Calculated properties

Ca3 Ir1 Sr6 (space group Cmcm), Ir-193 Mossbauer data by r²SCAN -> quadrupole splitting (Ir) -0.59 mm/s, field gradient Vzz (Ir) -3.80 ×10²¹ V/m², field gradient's asymmetry (Ir) 0.26
TlCeCr2O8 (space group C2/m) by HSE06 -> calculated band gap 2.0 eV
Co1 Hg1 O8 Pu2 (space group Cmmm) by r²SCAN+U -> field gradient Vzz (Hg) -51.8 ×10²¹ V/m², field gradient's asymmetry (Hg) 0.09, quadrupole coupling size (Hg) 485 MHz, highest NQR line (Hg) 243 MHz
Pu2N2Se (space group P-3m1) by r²SCAN -> volume 18 Å³/atom
2H-MoS2 (space group P63/mmc), P on S's site next to Ta on Mo's site by HSE06 -> binding energy (positive if they attract) (Fermi level at the valence band's top) -0.13 eV, binding energy (positive if they attract) (between neutral defects) -0.13 eV
ordered Na0.5Li2.5Sn2 (space group R3m), electron carriers by HSE06 + spin-orbit coupling -> Seebeck coefficient at 300 K (doping 1e+21 per cm³) -7 μV/K
SrZn2O3 (space group Immm) by GW (G0W0 from r²SCAN) -> calculated band gap 3.6 eV
LaAuGe (space group P63mc) by r²SCAN -> quadrupole coupling size (Au) 569 MHz, highest NQR line (Au) 284 MHz
As1 Cd1 In1 S1 (space group R3m) by r²SCAN+rVV10 -> rms displacement at 298 K (Cd, c) 0.132 Å, rms displacement at 298 K (Cd, perpendicular to c) 0.134 Å, rms displacement at 298 K (In, c) 0.126 Å, rms displacement at 298 K (In, perpendicular to c) 0.120 Å, rms displacement at 298 K (As, c) 0.119 Å, rms displacement at 298 K (As, perpendicular to c) 0.115 Å
w-aluminum nitride by r²SCAN (remark: signs depend on the cell's orientation) -> Pockels coefficient (r13) -0.70 pm/V, Pockels coefficient (r51) -0.47 pm/V
Ba6 Ge1 P2 (space group C2/m) by r²SCAN+rVV10 -> electrons per atom (filled shells, Ba 5p) 6.0, band centre from the valence band top (filled shells, Ba 5p) -14.03 eV, electrons per atom (filled shells, Ge 4s) 1.8, band centre from the valence band top (filled shells, Ge 4s) -6.99 eV, electrons per atom (filled shells, Ge 4p) 4.3, band centre from the valence band top (filled shells, Ge 4p) -0.75 eV
ZrGeTe3Se (space group Cmc21), holes by r²SCAN + spin-orbit coupling (remark: The undoped crystal's own electrons and holes change the coefficient by 10 μV/K or more up to 10¹⁸ per cm³ at 600 K and up to 10¹⁹ at 900 K, and the second set's often at heavier doping and lower temperature too. Those values hang on the gap, and on giving electrons and holes the same relaxation time. r2SCAN usually makes a gap too narrow. HSE06 gives these bands a gap of 0.84 eV) -> highest power factor over relaxation time (with a coefficient of at least 100 microvolt per K, 600 K) 11 ×10¹⁰ W/(m K² s)
Pa1 Se4 Sn1 Tl2 (space group P2/m) by r²SCAN+rVV10 -> volume 30 Å³/atom
Br4 Hg1 Li1 Rb1 (space group P21/m) by r²SCAN+rVV10 -> field gradient's asymmetry (Li) 0.06
Y2Co3Ge (space group P63/mmc) by r²SCAN -> spin wave stiffness 441 meV Å², exchange stiffness 6.3 pJ/m
Ba1 Hf1 O9 Si3 (space group P-6c2), Si_{Hf} defect, growth conditions most conducive to defect formation by r²SCAN with HSE06 band edges -> formation energy with Fermi level at valence band top (charge +1) -0.09 eV, formation energy with Fermi level at valence band top (charge 0) 1.05 eV, formation energy with Fermi level at valence band top (charge -2) 14.74 eV
NbO2 (niobium dioxide) (space group P21/c) by r²SCAN -> formation energy -2.7 eV/atom; vs expt.: NbO2 (I41/a): formation enthalpy -794.24 kJ/mol, or -2.7439 eV/atom
B-tantalum pentoxide, Re_{Ta} defect by r²SCAN with HSE06 band edges -> zero phonon line (hole capture at charge +1) 2.58 eV, relaxation energy (hole capture at charge +1) 0.89 eV, mean phonon energy (hole capture at charge +1) 79 meV, lower bound on the Huang Rhys factor (hole capture at charge +1) 11.2, classical barrier to nonradiative capture (hole capture at charge +1) 0.79 eV, emission peak if radiative (hole capture at charge +1) 1.68 eV
CaCeCu2Ge2 (space group P-3m1) by r²SCAN -> electrons per atom (filled shells, Ce 4f) 1.0
Au1 La2 Y1 (space group Imm2) by r²SCAN -> field gradient Vzz (Au) -14.3 ×10²¹ V/m², field gradient's asymmetry (Au) 0.29, quadrupole coupling size (Au) 189 MHz, highest NQR line (Au) 95.9 MHz
stibnite antimony trisulfide (space group Pnma) by r²SCAN + spin-orbit coupling -> undoped Seebeck coefficient with scattering by density of states (600 K) -713 μV/K
Al2 Au1 Mg1 (space group Cmcm) by r²SCAN -> field gradient Vzz (Au) 6.60 ×10²¹ V/m², field gradient's asymmetry (Au) 0.26
Bi14 Mo1 O24 (space group P1) by r²SCAN -> hole Frohlich coupling 6.02
Au3 Pt3 Te8 (space group R-3m) by r²SCAN+rVV10 -> field gradient Vzz (Pt) -9.05 ×10²¹ V/m², field gradient's asymmetry (Pt) 0.40